Simulation summary

In experiments on MgF2 (P42/mnm), the density is 3.18 g/cm³ (Irtran 1).
Task: estimate the PBEsol result for MgF2 (space group I41/amd).
Answer: density 2.83 g/cm³ and energy above competing phases 32 meV/atom